Calculated properties

Formula, Case, Theory, Remark, "Core-level Ga 2p3/2 binding energy (from the vacuum level of the adsorbate-free surface, calibrated to one measured line) [eV]"
am-InGaZnO4 with a surface OH concentration of 6.9 per nm², "Ga atom (in C2H7GaNO; bonded to O and N, and to 2 O of the surface) of the adsorbed product of the step O-Ga(NMe2)2* + H2O → O-Ga(NMe2)(OH)* + HNMe2 (earlier: Ga(NMe2)3 monomer binds at O-H and loses NMe2 as HNMe2), surface coverage 0.86 nm⁻²", HSE06 ΔSCF on r2SCAN+rVV10 geometries, "its lab check passed, but had no case like this; one small patch, and a learned potential made the glass; the surface is metastable, as it has a lower form; its calibration, in a metal, may not carry over; the product may have lower forms", 1122.57
bare (010) β-Ga2O3, "surface Ga atom (bonded to 3 O, and to O of the adsorbate; 0.2 Å below the adsorbate-free surface's top heavy atom) beside intact adsorbed hexafluoroacetylacetone (enol), surface coverage 0.73 nm⁻²", PBEsol ΔSCF on r2SCAN+rVV10 geometries, "its lab check passed, but had no case like this; the surface is metastable, as it has a lower form; its calibration, in a metal, may not carry over; at best metastable, as a reacted form is lower; a bond of the surface opens", 1122.98
pristine GaN(10-10), "surface Ga atom (bonded to H and 3 N; 0.1 Å above the adsorbate-free surface's top heavy atom) beside reacted SiH3(NiPr2) (split into C6H16NSi (on Ga and N) and H (on Ga)), surface coverage 1.01 nm⁻²", HSE06 ΔSCF on r2SCAN+rVV10 geometries, "its lab check passed, but had no case like this; its calibration, in a metal, may not carry over; other products may be lower", 1121.99